r2SCAN predicts that Li₂AgF₄ (space group I4/mmm) has a calculated min. direct gap of 1.43 eV.
r2SCAN+U fit to orders, Monte Carlo predicts that KVCl₂F₂ (space group P4/mbm) has a Néel temperature from energy mapping of 8 K.